## AlInGa2N2As2 (No. 25), 2 + 2 superlattice
MACE-MPA-0 (machine-learned potential) results
remark: doubtful: it relaxed to a cell whose proportions differ from the given one's by over 8%
energy of formation: -0.23 eV/atom

## chalcopyrite silver aluminum telluride
DFT (PBE) results
remark: doubtful: it includes the strain energy of another functional's geometry
energy of formation: -0.35 eV/atom

## PdAuSn8 (No. 21)
r2SCAN meta-GGA results
energy of formation: -0.06 eV/atom

## Hf2C (No. 136)
DFT (PBE) results
energy of formation: -0.67 eV/atom